Crystal & Space group & Method & Formation energy from the elements [eV/atom] \\
\hline
Ne & No. 225 & r2SCAN+rVV10 & -0.07 \\